formula  space group  functional  remark  result
AlGaZnTe2Se2  No. 1  r2SCAN and r2SCAN+rVV10  -  electronic contribution to the dielectric constant 7.26; ionic permittivity 2.68; refractive index 2.69; refractive index anisotropy (Δn) 0.089; sub-bandgap reflectance 0.210; electronic polarizability αe 30.5 Å³ per formula unit
K4CdV5O15Cl  P4  HSE06  -  electronic contribution to the dielectric constant 3.13; refractive index 1.77; refractive index anisotropy (Δn) 0.178; sub-bandgap reflectance 0.077; electronic polarizability αe 43.7 Å³ per formula unit
MoYB4  No. 55  r²SCAN  -  electronic contribution to the dielectric constant 30.1; ionic permittivity 5.85; refractive index 5.48; refractive index anisotropy (Δn) 0.456; sub-bandgap reflectance 0.478; electronic polarizability αe 13.7 Å³ per formula unit
SrCu2SiSe4  I222  r²SCAN  has imaginary modes  electronic contribution to the dielectric constant 6.88; refractive index 2.62; refractive index anisotropy (Δn) 0.205; sub-bandgap reflectance 0.201; electronic polarizability αe 29.8 Å³ per formula unit; frequency of the highest polar LO mode 424 cm⁻¹
ZnBaSe2  No. 62  r2SCAN and r2SCAN+rVV10  -  electronic contribution to the dielectric constant 5.43; ionic permittivity 6.33; refractive index 2.33; refractive index anisotropy (Δn) 0.077; sub-bandgap reflectance 0.160; electronic polarizability αe 16.5 Å³ per formula unit
KYSiS4  P21  r²SCAN  -  electronic contribution to the dielectric constant 4.24; ionic permittivity 5.04; refractive index 2.06; refractive index anisotropy (Δn) 0.264; sub-bandgap reflectance 0.120; electronic polarizability αe 21.5 Å³ per formula unit
Fe2BP3O12  No. 176  r2SCAN+U and HSE06  -  electronic contribution to the dielectric constant 3.09; ionic permittivity 4.62; refractive index 1.76; refractive index anisotropy (Δn) 0.016; sub-bandgap reflectance 0.076; electronic polarizability αe 20.4 Å³ per formula unit
cubic perovskite CaCsF3  -  r²SCAN  -  electronic contribution to the dielectric constant 2.27; ionic permittivity 5.84; refractive index 1.51; refractive index anisotropy (Δn) 0.000; sub-bandgap reflectance 0.041; electronic polarizability αe 6.55 Å³ per formula unit